DFT results

| Formula | Space group | measured | Theory | Formation energy [eV/atom] |
|---|---|---|---|---|
| AlSb | - | formation enthalpy -50.2 kJ/mol (cubic, 298 K) | DFT-HSE06 | -0.3 |
| Cs2AgVS4 | Fddd | - | DFT-PBEsol | -1.0 |
| A15 Cr3Ir | - | - | DFT-r2SCAN | 0.0 |
| RbPb2Cl5 | P21/c | - | PBE+D3 | -1.5 |